DFT results

orthorhombic RuBiPb (Fdd2) by DFT (r2SCAN) (remark: doubtful: the cell and its end members may not have kept one structure) -> energy of mixing from RuBi2 and RuPb2 in the Pnnm structure 67.56 meV/atom